Calculated properties

orthorhombic Ga4Zn3Mg2(110) (space group Fmmm, no. 69), 8.8 Å thick film; r2SCAN meta-GGA (remark: doubtful: the cells may differ in a second way, such as a distortion that only some of them made, so their differences needn't come from the stated change); z_max − z_min of the slab's atomic positions: 8.097 Å
BaAu3Si (space group R3m), (11-20) surface, 6.8 Å film; r2SCAN meta-GGA (remark: doubtful: the cells may differ in a second way, such as a distortion that only some of them made, so their differences needn't come from the stated change); z_max − z_min of the slab's atomic positions: 6.477 Å; minimum distance between any two atoms: 2.401 Å
orthorhombic B5P2AsSb2(010) (space group Imm2, no. 44), 5.1 Å thick film; r2SCAN meta-GGA (remark: doubtful: the cells may differ in a second way, such as a distortion that only some of them made, so their differences needn't come from the stated change); z_max − z_min of the slab's atomic positions: 4.052 Å
SrHN (space group Pnma), (010) surface, 3.9 Å film; DFT (PBEsol); z_max − z_min of the slab's atomic positions: 3.283 Å; minimum distance between any two atoms: 1.039 Å
SrH4N2 (space group I41/amd), (001) surface, 10.9 Å film; HSE06 hybrid DFT; z_max − z_min of the slab's atomic positions: 9.364 Å; minimum distance between any two atoms: 1.020 Å
orthorhombic PtCaH4(100) (space group Immm, no. 71), 3.9 Å thick film; HSE06 hybrid DFT; z_max − z_min of the slab's atomic positions: 2.519 Å; minimum distance between any two atoms: 1.645 Å
tsumgallite (HGaO2), (010) facet, 7.4 Å thick film; HSE06 hybrid DFT; z_max − z_min of the slab's atomic positions: 6.568 Å; minimum distance between any two atoms: 0.976 Å
β-LAH(001), 7.8 Å thick film; HSE06 hybrid DFT; z_max − z_min of the slab's atomic positions: 6.940 Å; minimum distance between any two atoms: 1.627 Å
CsCl-type caesium hydride(110) (space group Pm-3m, no. 221), 15.8 Å thick film; r2SCAN meta-GGA; z_max − z_min of the slab's atomic positions: 13.49 Å; minimum distance between any two atoms: 3.190 Å
Nb5WMn4 (space group P4/mmm), (101) surface, 6.0 Å film; DFT (PBEsol); z_max − z_min of the slab's atomic positions: 5.146 Å
rhombohedral ZrYHCl(11-20) (space group R3m, no. 160), 5.3 Å thick film; DFT (PBEsol); z_max − z_min of the slab's atomic positions: 3.981 Å; minimum distance between any two atoms: 2.025 Å
tetragonal Zn5Au2Ir(100) (space group I4/mmm, no. 139), 4.0 Å thick film; r2SCAN meta-GGA (remark: doubtful: the cells may differ in a second way, such as a distortion that only some of them made, so their differences needn't come from the stated change); z_max − z_min of the slab's atomic positions: 2.884 Å
orthorhombic ZnMgS2(010) (space group Pnma, no. 62), 7.3 Å thick film; HSE06 hybrid DFT (remark: doubtful: the cells may differ in a second way, such as a distortion that only some of them made, so their differences needn't come from the stated change); z_max − z_min of the slab's atomic positions: 8.226 Å
PdCu4Zn5 (space group P4/mmm), (110) surface, 4.2 Å film; r2SCAN meta-GGA (remark: doubtful: the cells may differ in a second way, such as a distortion that only some of them made, so their differences needn't come from the stated change); z_max − z_min of the slab's atomic positions: 2.485 Å
CaCdPH (space group P63mc), (11-20) surface, 10.5 Å film; HSE06 hybrid DFT; z_max − z_min of the slab's atomic positions: 8.752 Å; minimum distance between any two atoms: 1.825 Å
cubic CoRb3H6(110) (space group Fm-3m, no. 225), 11.9 Å thick film; HSE06 hybrid DFT; z_max − z_min of the slab's atomic positions: 10.89 Å; minimum distance between any two atoms: 1.537 Å
monoclinic TaLaCa2O6(010) (space group C2/m, no. 12), 8.8 Å thick film; HSE06 hybrid DFT (remark: doubtful: the cells may differ in a second way, such as a distortion that only some of them made, so their differences needn't come from the stated change); z_max − z_min of the slab's atomic positions: 8.343 Å; minimum distance between any two atoms: 1.848 Å
tetragonal MgK2H4(001) (space group I4/mmm, no. 139), 6.7 Å thick film; HSE06 hybrid DFT; z_max − z_min of the slab's atomic positions: 3.989 Å; minimum distance between any two atoms: 1.995 Å
rhombohedral Sc4S(10-11) (space group R-3m, no. 166), 8.8 Å thick film; r2SCAN meta-GGA (remark: doubtful: the cells may differ in a second way, such as a distortion that only some of them made, so their differences needn't come from the stated change); z_max − z_min of the slab's atomic positions: 6.877 Å; minimum distance between any two atoms: 2.508 Å
rhombohedral Cu2Ir3(10-11) (space group R-3m, no. 166), 4.6 Å thick film; r2SCAN meta-GGA; z_max − z_min of the slab's atomic positions: 4.103 Å
rhombohedral Cu4ZrMg3(10-10) (space group R-3m, no. 166), 5.1 Å thick film; r2SCAN meta-GGA (remark: doubtful: the cells may differ in a second way, such as a distortion that only some of them made, so their differences needn't come from the stated change); z_max − z_min of the slab's atomic positions: 4.841 Å
monoclinic YHOSe(010) (space group P2_1/m, no. 11), 13.8 Å thick film; HSE06 hybrid DFT; z_max − z_min of the slab's atomic positions: 13.47 Å; minimum distance between any two atoms: 0.960 Å
trigonal CoMgK2H6(11-20) (space group P-3m1, no. 164), 5.7 Å thick film; r2SCAN meta-GGA; z_max − z_min of the slab's atomic positions: 4.295 Å; minimum distance between any two atoms: 1.553 Å
KCO2H (space group Cmcm), (100) surface, 5.8 Å film; r2SCAN meta-GGA; z_max − z_min of the slab's atomic positions: 5.083 Å; minimum distance between any two atoms: 1.113 Å
monoclinic K2HOCl(100) (space group P2_1/m, no. 11), 12.1 Å thick film; HSE06 hybrid DFT; z_max − z_min of the slab's atomic positions: 9.987 Å; minimum distance between any two atoms: 0.961 Å
cubic LaOH(110) (space group F-43m, no. 216), 7.9 Å thick film; HSE06 hybrid DFT; z_max − z_min of the slab's atomic positions: 6.502 Å; minimum distance between any two atoms: 2.287 Å
monoclinic AgH3NBr(010) (space group P2_1/m, no. 11), 8.9 Å thick film; HSE06 hybrid DFT; z_max − z_min of the slab's atomic positions: 7.917 Å; minimum distance between any two atoms: 1.013 Å
monoclinic TlHClBr(010) (space group Cm, no. 8), 15.0 Å thick film; DFT (PBEsol); z_max − z_min of the slab's atomic positions: 13.08 Å; minimum distance between any two atoms: 1.378 Å
Cs4KH5 (space group R-3m), (11-20) surface, 8.6 Å film; HSE06 hybrid DFT; z_max − z_min of the slab's atomic positions: 6.782 Å; minimum distance between any two atoms: 2.672 Å
rhombohedral AlRbSbH(11-20) (space group R3m, no. 160), 8.7 Å thick film; HSE06 hybrid DFT; z_max − z_min of the slab's atomic positions: 7.178 Å; minimum distance between any two atoms: 1.642 Å